## additional indium atom in the amorphous HfO₂ matrix, defect charge +2, EF at mid-gap, mean over cells (lowest-energy site in each)
r²SCAN+rVV10 on r²SCAN geometries results
remark: not checked against measurements; a learned potential made the glass; charge or spin leaves the guest in some cells; the glass settled further in some cells
solution energy (against bulk In): 0.84 eV
solution energy (against a free In atom): -1.81 eV

## Ta5N6 (space group P63/mcm), interstitial Ge
PBEsol on r²SCAN geometries results
remark: not checked against measurements
solution energy (against bulk Ge): 4.23 eV

## TaSi2 (space group P6222), interstitial Fe
optB86b-vdW on r²SCAN geometries results
remark: not checked against measurements
solution energy (against bulk Fe): 1.39 eV

## additional manganese atom in the amorphous Si₃N₄ matrix, defect charge +1, EF at mid-gap, mean over cells (lowest-energy site in each)
PBEsol on r²SCAN geometries results
remark: not checked against measurements; a learned potential made the glass; the guest binds to a flaw of the glass in some cells
solution energy (against bulk Mn): 1.16 eV
solution energy (against a free Mn atom): -3.39 eV

## additional rhodium atom in the amorphous Si₄O₅N₂ matrix, defect charge -1, EF at mid-gap, mean over cells (lowest-energy site in each)
r²SCAN+rVV10 on r²SCAN geometries results
remark: not checked against measurements; a learned potential made the glass
solution energy (against bulk Rh): 2.24 eV
solution energy (against a free Rh atom): -3.55 eV

## Ti (space group #194), Cl bound to a monovacancy, Cl neighboring 5 Ti, incl. vacancy formation, μ_Cl from Cl₂(g)
r2SCAN results
remark: not checked against measurements
solution energy (without zero-point energy): 0.53 eV
solution energy (with zero-point energy): 0.56 eV

## tantalum nitride TaN (space group #187), Br at a vacancy trap on the Ta sublattice, 6 N and 7 Ta around Br, counting Ta vacancy formation relative to pure Ta, Br supplied by HBr with loss of H₂
r2SCAN results
remark: not checked against measurements
solution energy (without zero-point energy): 8.70 eV
solution energy (with zero-point energy): 8.71 eV

## additional cobalt atom in the amorphous In₂O₃ matrix, defect charge +3, EF at mid-gap, mean over cells (lowest-energy site in each)
r2SCAN results
remark: not checked against measurements; a learned potential made the glass
solution energy (against bulk Co): -2.68 eV
solution energy (against a free Co atom): -7.30 eV